r2SCAN+rVV10 with HSE06 band edges predicts that an Al atom occupying a Mg lattice site in ordered Mg0.5Cd0.5Te (No. 115) (in the growth limit that most favours this defect) has a defect formation energy at mid-gap of -0.01 eV.
r2SCAN with HSE06 band edges gives an Al atom occupying a Zn lattice site in ZnYAsO (No. 129) (in the growth limit that most favours this defect) (remark: further charges may be stable) a defect formation energy at mid-gap of 1.81 eV.
r2SCAN with HSE06 band edges gives an Y vacancy in tetragonal yttrium fluorosulfide (in the growth limit that most favours this defect) (remark: further charges may be stable) a defect formation energy at mid-gap of 2.80 eV.
r2SCAN+rVV10 with HSE06 band edges gives a Se vacancy in SmNaSe2 (No. 166) (in the growth limit that most favours this defect) (remark: further charges may be stable) a defect formation energy at mid-gap of 0.17 eV.